DFT results

Task: estimate the PET-MAD-S 1.6 (machine-learned potential) result for Be3Hg3Se4Te2 [P3m1, no. 156].
Answer: elastic stiffness coefficient c44 23.16 GPa, νH 0.314, polycrystalline longitudinal sound velocity 3.460 km/s, polycrystalline transverse sound velocity 1.801 km/s and Debye temperature from elastic constants 205.6 K

Task: estimate the GGA-PBEsol result for Pb3Ca2O8 [C2/m, no. 12].
Answer: volume 15.2 Å^3/atom

Task: estimate the DFT-LDA result for Mo4Ir3Pt [Fmm2] (remark: doubtful: it includes the strain energy of another functional's geometry).
Answer: heat of formation -0.35 eV atom⁻¹

Task: estimate the r²SCAN result for ordered HgSe0.75Te0.25 [R3m, no. 160] (in the unit cell of Cd4Se3Te).
Answer: mean nearest-neighbour (NN) spacing 2.676 Å and average nearest-neighbor distance at the 4-coordinate Hg site 2.704 Å

Q: What does PET-MAD-S 1.6 (machine-learned potential) give for ordered AlAs0.6Sb0.4 [Imm2, no. 44]?
A: The Debye temperature from elastic constants is 333.4 K.

Task: estimate the GGA-PBEsol result for 1:2 ordered perovskite barium calcium tantalate (remark: without LO-TO splitting).
Answer: highest phonon wavenumber at q = 0 (without LO–TO splitting) 822 1/cm

Q: What does PET-OMat-S (machine-learned potential) give for Mg4S2SeTe [C2/m, no. 12]?
A: The heat of formation is -1.17 eV atom⁻¹.

Q: What does r²SCAN+rVV10 give for Cu2Ga2Se3S [C2] (at 4 GPa)?
A: The volume is 19.7 Å^3/atom.

Q: What does r²SCAN give for SrCd2Bi2 [C2/m] (on the lattice of SrZn2Bi2)?
A: The mean nearest-neighbour (NN) spacing is 2.964 Å and the average nearest-neighbor distance at the 4-coordinate Cd site is 2.909 Å.

Task: estimate the GGA-PBEsol result for Ag2PbTe3 [Imm2].
Answer: heat of formation -0.01 eV atom⁻¹

Q: What does r²SCAN give for Ga2ZnS2Te2 [C2, no. 5]?
A: The average electron effective mass is 0.25 m_e.

Task: estimate the optB88-vdW result for TiMoSi3C5 [P3m1, no. 156].
Answer: volume 11.6 Å^3/atom